rev-vdW-DF2 predicts that O at a subsurface interstitial site of the Si-terminated hexagonal-phase MoSi2(10-11) surface (O coverage 5.6 atoms/nm² (4 per cell), most weakly bound atom at its most stable subsurface site within 2.15 Å of the surface, the rest staying adsorbed) (remark: this method missed its lab check on pure metals) has an energy relative to the O adatom of 1.87 eV.